Computed values

With r2SCAN+U, we obtain for NiCo2O4 (P4122) a cell volume per atom of 10 Å³/atom. Calculations on triclinic TbPSe4 (#2) with r2SCAN+rVV10 yield a cell volume per atom of 27 Å³/atom. With r2SCAN meta-GGA, we obtain for rhombohedral BaAgGa2 (#166) a cell volume per atom of 26 Å³/atom. With r2SCAN+rVV10, we obtain for BaPtAgSb2 (P4/nmm) a cell volume per atom of 25 Å³/atom. With r2SCAN+rVV10, we obtain for monoclinic K2TaCl4F2 (#12) a cell volume per atom of 23 Å³/atom. With r2SCAN meta-GGA, we obtain for monoclinic LaPdScSe3 (#11) a cell volume per atom of 23 Å³/atom. Calculations on monoclinic Ba4Bi5As2 (#10) with r2SCAN+rVV10 yield a cell volume per atom of 35 Å³/atom. Calculations on triclinic Mn(H2PO4)2·4H2O (#2) with r2SCAN+U+rVV10 yield a cell volume per atom of 9 Å³/atom. Calculations on orthorhombic BiSc2TaO8 (#65) with r2SCAN meta-GGA yield a cell volume per atom of 12 Å³/atom. With r2SCAN+rVV10, we obtain for NaBaInS3 (Cmcm) a cell volume per atom of 25 Å³/atom. With r2SCAN+rVV10, we obtain for orthorhombic ordered Mg0.5Hg0.5Se (#33) a cell volume per atom of 27 Å³/atom. Calculations on C12H16FNO4 (P-1) with r2SCAN+rVV10 yield a cell volume per atom of 8 Å³/atom. Calculations on RbCoNp2S4 (Cmcm) with r2SCAN meta-GGA yield a cell volume per atom of 24 Å³/atom. Calculations on Sr5Ca4Mg (P4/mmm) with r2SCAN meta-GGA yield a cell volume per atom of 47 Å³/atom. With r2SCAN meta-GGA, we obtain for Ni2Cu3Al3 (P-1) a cell volume per atom of 12 Å³/atom. With r2SCAN+rVV10, we obtain for triclinic Zr3PoCl7 (#1) a cell volume per atom of 28 Å³/atom.